We ran mBEEF on MoSi2-type Au2Al (+3% biaxial (110) strain at constant perpendicular cell length) and found that its calculated band gap is 0.00 eV. In experiments on unstrained Au2Al (phase not stated), the band gap is 0 eV (metallic, no gap).
When α-GeTe (space group R3m) (+2% uniaxial strain along [11-20]) is calculated with r2SCAN, the energy relative to the unstrained cell is 2.229 meV/atom and the uniaxial stress, positive in tension is 1.346 GPa.
We ran LDA on Lu3ZrO (space group Pm-3m, cubic) and found that its density of states within about 0.2 eV of the Fermi level is 1.092 states/eV per atom.
We ran r2SCAN on ordered K2S0.5Se0.5 (space group R-3m, rhombohedral) (remark: without LO-TO splitting) and found that its highest zone-center phonon frequency is 179 cm-1.
When ZnGa2SeSTe2 (space group P1) is calculated with v2-sregTM, the calculated band gap is 1.61 eV.
When Cr4Pd (space group Fmmm, orthorhombic) is calculated with r2SCAN, the volume is 12.1 Å³/atom.
When CaCo2SiGe (space group Fmm2) is calculated with HISS, the volume is 15.1 Å³/atom.
When Sr2CaTe3 (space group P-3m1, trigonal) is calculated with HLE17, the calculated band gap is 2.48 eV.